First-principles data

Compound  Symmetry  Case  Method  Remark  Result
ordered In0.8Ga0.2P  Imm2  +3% uniaxial strain along [001]  GGA-PBEsol  -  longest In bond length in the first coordination shell 2.564 angstrom; mean strain normal to the load axis -1.006 %
InGaAlN3  Cmc21  +1% biaxial strain in the (010) plane  GGA-PBEsol  -  longest In bond length in the first coordination shell 2.169 angstrom; ε⊥ (normal to the (010) plane) -0.718 %
indium(I) bromide (InBr)  Cmcm  -  rev-vdW-DF2  -  longest In bond length in the first coordination shell 3.863 angstrom
AuIn2Sb2  P-1  +1.5% biaxial strain in the (001) plane  GGA-PBEsol  -  longest In bond length in the first coordination shell 3.669 angstrom; ε⊥ (normal to the (001) plane) -1.182 %
In2O3  Pbcn  -  GGA-PBEsol  -  longest In bond length in the first coordination shell 2.297 angstrom
InGaAsSb  Pmm2  -  GGA-PBEsol  -  longest In bond length in the first coordination shell 2.776 angstrom
In3Ga  Cmmm  -3% biaxial strain in the (100) plane  r2SCAN meta-GGA  doubtful  longest In bond length in the first coordination shell 3.300 angstrom
monoclinic indium monoselenide  -  +2.25% biaxial strain in the (010) plane  PBE+D3(BJ)  -  longest In bond length in the first coordination shell 2.851 angstrom; ε⊥ (normal to the (010) plane) -1.359 %
ordered In0.6Al0.4As0.4Sb0.6  Imm2  -1% uniaxial strain along [001]  GGA-PBE  -  longest In bond length in the first coordination shell 2.829 angstrom; mean strain normal to the load axis 0.332 %
Ag4Cu3In3  Amm2  at 10 GPa  GGA-PBEsol  -  longest In bond length in the first coordination shell 2.908 angstrom; volumetric strain -9.423 %
BaSrIn2O5  Cc  +0.5% uniaxial strain along [100]  GGA-PBE  -  longest In bond length in the first coordination shell 2.366 angstrom; mean strain normal to the load axis -0.168 %
PdNi6AgIn4  Pmm2  +0.75% biaxial strain in the (001) plane  GGA-PBE  -  longest In bond length in the first coordination shell 3.058 angstrom; ε⊥ (normal to the (001) plane) -0.652 %
In3AlNSb3  Pmm2  +0.5% biaxial strain in the (001) plane  GGA-PBE  -  longest In bond length in the first coordination shell 2.830 angstrom; ε⊥ (normal to the (001) plane) -0.615 %
InGaAl4As6  C222  +1.2% biaxial strain in the (001) plane  r2SCAN meta-GGA  -  longest In bond length in the first coordination shell 2.618 angstrom; ε⊥ (normal to the (001) plane) -1.167 %
InSnO3Br  Pmmm  +2.4% biaxial strain in the (001) plane  GGA-PBEsol  -  longest In bond length in the first coordination shell 1.999 angstrom; ε⊥ (normal to the (001) plane) -0.627 %
In4Ga3As3Sb4  Cm  at 4.5 GPa  r2SCAN meta-GGA  -  longest In bond length in the first coordination shell 2.766 angstrom; volumetric strain -6.967 %
ZnInGaTe4  C2  -3% biaxial strain in the (001) plane  r2SCAN meta-GGA  -  longest In bond length in the first coordination shell 2.794 angstrom; ε⊥ (normal to the (001) plane) 1.574 %
In8SeS4Te3  Cmm2  -0.75% uniaxial strain along [001]  GGA-PBEsol  -  longest In bond length in the first coordination shell 4.235 angstrom; mean strain normal to the load axis 0.152 %
indium(I) chloride (InCl)  Cmcm  +2.4% uniaxial strain along [010]  GGA-PBEsol  -  longest In bond length in the first coordination shell 3.414 angstrom; mean strain normal to the load axis -0.627 %
In5Al2N7  C2  -0.8% biaxial strain in the (001) plane  GGA-PBEsol  -  longest In bond length in the first coordination shell 2.166 angstrom; ε⊥ (normal to the (001) plane) 0.819 %
ordered In0.5Ga0.5Sb  Pmmn  -  GGA-PBEsol  doubtful  longest In bond length in the first coordination shell 3.401 angstrom
In3GaAl2Sb6  Cm  +1.2% uniaxial strain along [100]  GGA-PBEsol  -  longest In bond length in the first coordination shell 2.836 angstrom; mean strain normal to the load axis -0.275 %
ordered In0.75Al0.25N  Pc  -1% biaxial strain in the (001) plane  r2SCAN meta-GGA  -  longest In bond length in the first coordination shell 2.220 angstrom; ε⊥ (normal to the (001) plane) 0.847 %
YSc3In2N6  Cm  -2.25% uniaxial strain along [100]  GGA-PBE  -  longest In bond length in the first coordination shell 2.417 angstrom; mean strain normal to the load axis 0.670 %